## Ti2MoPtSi4 (space group Pm), at 4 GPa
PET-MAD-S 1.6 (machine-learned potential) results
V/N: 14.5 Å^3/atom

## NiClI, freestanding sheet, +1% biaxial strain in its plane
vdW-DF2 results
remark: doubtful
ionization potential (IP): 6.70 eV

## ordered PbTe₀.₅Se₀.₅ (space group Pmc2₁)
rVV10 results
formation energy per atom: -0.46 eV/atom

## Sn4Se5S3 (space group Cm), -1% biaxial strain in the (010) plane
GGA-PBEsol results
V/N: 24.8 Å^3/atom